DFT results

| Crystal | System | Method | Remark | log k (base 10, s⁻¹) referenced to the adsorbed state, T = 300 °C | log k (base 10, s⁻¹) referenced to the adsorbed state, T = 400 °C |
|---|---|---|---|---|---|
| α-cristobalite SiO$_{2}$(101) with 4.9 single Si-OH groups per nm² | reaction O-Ni(iPr-amd)* + H2S → O-Ni(SH)* + HiPr-amd (co-reactant's ligand exchange; following O-H* + Ni(iPr-amd)2 → O-Ni(iPr-amd)* + HiPr-amd; the grafted Ni is bonded to one O and one OH of the surface; iPr-amd = N,N'-diisopropylacetamidinato), in-plane supercell area 1.63 nm² | transition-state theory on RPBE//r2SCAN+rVV10 | r2SCAN+rVV10 missed its lab check on barriers; a lower path may exist; a spin crossing wasn't calculated; the reference surface isn't in its lowest form; the reference surface relaxed to a lower form | 4.0 | 5.3 |